With r2SCAN+D3(BJ), we obtain for BClBrI (P21/m) a mean electron mass of 2.08 m_e.

Calculations on KInI3 (R3) with TASK yield a mean electron mass of 0.47 m_e.

Calculations on C11H13ClN2O (P-1) (+1.5% uniaxial strain along [100]) with r2SCAN+D4 (remark: doubtful) yield a mean electron mass of 5.20 m_e.

With AK13, we obtain for ZnAc2O4 (I4/mmm) a mean electron mass of 0.61 m_e.

With HSE06, we obtain for Ag3InP2O8 (C2/m) (-1.5% biaxial strain in the (001) plane) a mean electron mass of 0.45 m_e.

Calculations on C26H12Se8 (P-1) with r2SCAN+D3(BJ) yield a mean electron mass of 4.44 m_e.

Calculations on InBiSe2 (R3m) (+0.5% uniaxial strain along [1-100]) with HSE06 yield a mean electron mass of 0.24 m_e.

With AM05, we obtain for BaHfAs2O8 (P-3m1) a mean electron mass of 0.50 m_e.

Calculations on tellurium dioxide (TeO2) (C2/c) (+4.5% shear strain between [100] and [010]) with HSE06+D3 yield a mean electron mass of 0.49 m_e.

Calculations on Si3H10Cl2N2O4 (P-1) with LDA yield a mean electron mass of 1.43 m_e.

Calculations on MgZn3STe3 (Amm2) (-2% uniaxial strain along [100]) with r2SCAN yield a mean electron mass of 0.15 m_e.

Calculations on carbon dioxide phase I (at 4 GPa) with rVV10 yield a mean electron mass of 0.77 m_e.

Calculations on GeZrO3 (R3m) with r2SCAN-L (remark: doubtful) yield a mean electron mass of 1.16 m_e.

With WC, we obtain for MgZn5Te6 (P3m1) a mean electron mass of 0.09 m_e.

With HISS+SOC, we obtain for AlSbSSe3 (P1) a mean electron mass of 0.67 m_e.

Calculations on Li4CdN2 (C2/m) (-1.2% biaxial strain in the (0001) plane) with r2SCAN+D4 (remark: doubtful) yield a mean electron mass of 0.61 m_e.